Calculations on the band of the bend of CH bonded to two C and Mg (mixed with the C-C stretch of CH bonded to two C and Mg; the 2nd highest in wavenumber of 4 such; 2 modes per cell) at the reacting site after the step O-SiMe3* + MgCp2 → O-Mg(C5H5)* + Si(C5H5)Me3 (earlier: SiMe3(NMe2) binds at O-H and loses NMe2 as HNMe2) on α-cristobalite SiO2(101) with 4.9 single silanols per nm² (1.6 nm² cell) with PBEsol (remark: not checked against measurements; the product may have lower forms) yield an infrared intensity per cell for polarization perpendicular to the surface of 5.3 km/mol.